Simulation summary

* MnCoRhGe (F-43m): DFT (PBEsol) mean spin polarisation of the phonon-limited current 94 %, largest phonon-limited transport spin polarisation along any direction 94 %, magnitude of the mean spin polarization P of the phonon-limited conductivity 94 %
* Fe3C (P6322): DFT (PBEsol) mean spin polarisation of the phonon-limited current 59 %, largest phonon-limited transport spin polarisation along any direction 63 %, magnitude of the mean spin polarization P of the phonon-limited conductivity 59 %, e-ph-limited resistivity at room temperature, minimised over current direction 17.06 μΩ cm